Simulation summary

Formula  Space group  Method  E_form [eV atom⁻¹]
Y₂ZnGa₃ intermetallic  P3m1  DFT-r2SCAN  -0.69